Computed values

Within HSE06 + Boltzmann transport with a constant mean free path, cubic tantalum mononitride (r²SCAN geometry) (remark: the same calculation in r2SCAN missed its lab check; the lattice has imaginary phonons at 295 K in one or more functionals) is found to have an ordinary weak-field Hall coefficient at 295 K (negative if electron-like) of -0.462 ×10⁻¹⁰ m³/C.
Within rev-vdW-DF2//r²SCAN+rVV10, the etch step (*Si)GeH3 + H2O(g) → *SiH + GeH3(OH)(g) (H2O breaking the last Ge-Si back bond) on Si(111) surface with each topmost Si atom bonded to one H atom (in-plane cell area of 1.15 nm²) (remark: r2SCAN+rVV10 missed its lab check on barriers) is found to have an activation barrier (from the adsorbed state) of 1.69 eV, a transition-state energy (relative to the separated reactants) of 1.57 eV, a reverse barrier (from the adsorbed products) of 1.38 eV and an overall barrier (largest rise from any state to a later one, desorption included) of 1.69 eV.
A Cl atom (bonded to Si; one of 2 alike) of intact adsorbed SiCl2 on clean Cu(111) (coverage = 1.14/nm2) was studied in PBEsol ΔSCF on r²SCAN+rVV10 geometries (remark: its lab check passed, but had no case like this; at best metastable, as a reacted form is lower), where its core-level Cl 2p3/2 binding energy (from the Fermi level, calibrated to one measured line) equals 198.85 eV.
Within optB88-vdW//rev-vdW-DF2, the reaction Nb(N(CH3)2)5(g) + 4 SiH3Cl(g) → NbSi2(s) + 5 CH3NCH2(g) + 2 SiCl2(g) + 17/2 H2(g) (remark: this method missed its lab check, putting depositions too far uphill) is found to have an electronic reaction energy of 7.76 eV, a reaction free energy with each gas at 1 bar (200 °C) of -0.27 eV, a reaction free energy with each gas at 1 bar (300 °C) of -1.70 eV and a reaction free energy with each gas at 1 bar (400 °C) of -3.14 eV.
Within HSE06 on r²SCAN geometries, a Zn atom (bonded to 4 O; 2.90 Å from the defect) at an O vacancy holding one H (charge -1; as H on metal; the missing O was bonded to 4 Zn; nearest metals Zn at 1.1 Å, Zn at 1.6 Å, Zn at 2.2 Å, Zn at 3.2 Å and Zn at 3.3 Å) in amorphous 1:1:4 indium-gallium-zinc oxide (remark: such values missed their lab check; a learned potential made the glass; metals trap two of the electrons, and in HSE06 such forms are almost never as stable as charge +1; includes a lasting rearrangement of the glass) is found to have a quadrupole coupling C_Q of ⁶⁷Zn of 20.2 MHz.
Within r²SCAN ΔSCF on r²SCAN+rVV10 geometries, a surface Ru atom (bonded to 2 H and 9 Ru; level with the adsorbate-free surface's top heavy atom; one of 3 alike) beside reacted HfCp(NMe2)3 (turned into C11H24HfN3 (with H from the slab, with no bond to the surface)) on Ru(0001), with a full layer of H in fcc hollows (coverage 0.99 per nm²) (remark: its lab check passed, but had no case like this; other products may be lower) is found to have a core-level Ru 3d5/2 binding energy (from the Fermi level, calibrated to one measured line) of 279.72 eV, a core-level Ru 3d5/2 binding-energy shift (relative to the substrate's own line) of -0.28 eV, an initial-state part of the Ru 3d5/2 shift (relative to the substrate's own line) of -0.22 eV and a final-state (screening) part of the Ru 3d5/2 shift (relative to the substrate's own line) of -0.06 eV.
The reaction O-H* + HfI4 → O-HfI3* + HI on m-ZrO2(-111) hydroxylated with 4.5 bridging OH nm⁻² (in-plane cell area 1.33 nm², pressure of the gas 10 Pa) was studied in transition-state theory on rev-vdW-DF2//r²SCAN+rVV10 (remark: this method missed its lab check on sticking probabilities; a lower path may exist; includes a rearrangement of the surface; other bonds change too), where its log10 of the net rate per site in s⁻¹, ignoring competing reactions (150 °C) equals 0.1, its log10 of the net rate per site in s⁻¹, ignoring competing reactions (250 °C) equals 2.8, its log10 of the net rate per site in s⁻¹, ignoring competing reactions (350 °C) equals 3.8 and its log10 of the net rate per site in s⁻¹, ignoring competing reactions (450 °C) equals 3.9.
Within ωB97M(2)//PBE0-D3(BJ), the gas-phase reaction SiH3Cl + H2O → SiH2Cl(OH) + H2 (remark: not checked against measurements; the barrier from the reactants' complex may be much higher) is found to have an activation enthalpy at 298 K (one step, from separated reactants) of 134.9 kJ/mol.
the S–Bi pair (neutral atoms, isolated) (lowest electronic state found, relative to the separated-atom limit) was studied in scalar-relativistic r²SCAN (remark: not checked against measurements), where its interaction energy (0.3 Å apart) equals 7811.6 eV, its interaction energy (0.35 Å apart) equals 5285.8 eV, its interaction energy (0.4 Å apart) equals 3687.6 eV, its interaction energy (0.45 Å apart) equals 2633.4 eV, its interaction energy (0.5 Å apart) equals 1926.8 eV and its interaction energy (0.6 Å apart) equals 1104.7 eV.
Within ωB97X-D3(BJ), the gas-phase reaction MoO2Br2 + Si(OCH3)(OSiH3)3 → MoO2(OSi(OSiH3)3)Br + CH3Br (second reactant: a molecular model of a methoxy group; surface modeled: silica) is found to have a Mo-O distance (new bond in the first product) of 1.86 Å, a Mo-O Mayer bond order (new bond in the first product) of 0.90, a Hirshfeld charge on the Mo in the first product of 0.93 e, a C-Br distance (new bond in the second product) of 1.93 Å, a C-Br Mayer bond order (new bond in the second product) of 1.00 and a Hirshfeld charge on the C in the second product of -0.10 e.
Within r²SCAN+rVV10, the reaction O(surface) + 2 HF(g) → 2 F(surface) + H2O(g) on rearranged form of fluorinated rutile TiO2(110), with terminal F and bridging F, after replacing 3.5 O per nm² by 2 F each (1.15 nm² cell) (remark: not checked against measurements; a rebuilt layer, which a real surface needn't reach; sensitive to the slab's thickness) is found to have a mean reaction energy (from zero up to this coverage) of -0.98 eV and a mean reaction energy (from 2.6 per nm² up to this coverage) of -1.00 eV.
Within r²SCAN-D4//ωB97X-D3(BJ), the gas-phase dissociative ionization e⁻ + GeMeF2 → GeMeF⁺ + F + 2 e⁻ (remark: not checked against measurements) is found to have a thermochemical threshold energy at 0 K of 12.94 eV.
Within r2SCAN meta-GGA, an isolated [100] wire in vacuum, 1 nm in diameter, of CuAl2 (copper dialuminide) (space group I4/mcm, tetragonal) (33 atoms per unit cell, composition Al22Cu11) is found to have a share of the bulk's bonds lost in the ideal cut (bonds of up to 3.06 Å) of 26 % and a share of undercoordinated atoms in the ideal cut of 64 %.
Within DFT (PBEsol), beryllium-doped ZrO2 in the polar Pca2_1 phase, Be on 3.12% of cation sites with compensating V_O on 1.56% of O sites (biaxially strained (+2%) (111) film, one Zr31BeO63 special quasi-random supercell, monodomain state, direction 1 the long axis and direction 3 the polar axis, with P measured from fluorite) (remark: not checked against measurements) is found to have a piezoelectric constant d33,f of a clamped film (along its normal) of 1.70 pm/V.
Within optB88-vdW//r²SCAN+rVV10, the reaction [C4H10O3Si]H* + HfCl4 → [C4H10O3Si]HfCl3* + HCl at a full inhibitor layer of butyltrihydroxysilane (bound by Si(nBu)(OH)3 + NH2* → SiC4H11O3* + NH3; 3.4 per nm²) on amorphous Si3N4 with 4.3 NH2 and 4.3 NH per nm² (1.16 nm² cell) (remark: not checked against measurements; its edge-sharing tetrahedra may be unusually reactive; one patch of a glass that a learned potential made; the slab has a lower form) is found to have a reaction energy (from the separated reactants to the separated products) of -0.59 eV.
Within r²SCAN on r²SCAN+rVV10 geometries, a surface O atom (bonded to 2 Al, and to C of the adsorbate; 0.9 Å below the adsorbate-free surface's top heavy atom) beside reacted CH2 (turned into CH3 (with H from the slab, on O)) on amorphous Al2O3 with a surface OH density of 7.2 nm⁻² (coverage = 0.90/nm2) (remark: one small patch, and a learned potential made the glass; the surface is metastable, as it has a lower form; other products may be lower) is found to have a Bader charge of O (ground state) of -1.44 e and a Bader charge of O (with the core hole, counting its charge) of -0.82 e.